Computed values

When the (Hᵢ–W_Hf) defect complex in m-HfO₂ (0 charge state, S = 1/2, symmetry close to C1) is calculated with DD-PBE0 on HSE06 geometries, the N↑ − N↓ summed over all H atoms is 0.00 electrons, the N↑ − N↓ summed over all Hf atoms is 0.03 electrons, the N↑ − N↓ summed over all O atoms is 0.19 electrons and the N↑ − N↓ summed over all W atoms is 0.78 electrons.